[r²SCAN+D3(BJ)] Hf3S8Ti [R-3m], ultrathin sheet, 3 layers: valence band maximum below the vacuum level = 6.54 eV
[GGA-PBEsol] Br6MgRbSb [P312], (11-20)-oriented surface, 7.1 Å film: valence band maximum below the vacuum level = 6.75 eV